* La<sub>6</sub>CrO<sub>12</sub> (space group R-3, #148), p-type conduction: HSE06 + spin-orbit coupling (remark: The holes are so heavy that they may hop rather than move in bands, which the calculation assumes) thermopower at 900 K for a doping level of 1e+18 cm⁻³ 858 uV/K, thermopower at 900 K for a doping level of 1e+19 cm⁻³ 659 uV/K, thermopower at 900 K for a doping level of 1e+20 cm⁻³ 461 uV/K, thermopower at 900 K for a doping level of 1e+21 cm⁻³ 262 uV/K
* Pd<sub>3</sub>AuBi<sub>8</sub> (space group R-3, #148): r2SCAN+rVV10 V<sub>zz</sub> at the Au nucleus 0.56 ×10²¹ V/m², gold electric field gradient (EFG) asymmetry parameter 0.00